DFT results

According to r²SCAN, Cd1 Cu2 Se4 Si1 (Pmn21) has a rise of the highest Raman-active line for 1% of linear compression of 13.2 cm⁻¹. According to r²SCAN, Al1 Be1 Cr1 Se4 (Imma) has a rise of the highest Raman-active line for 1% of linear compression of 27.7 cm⁻¹.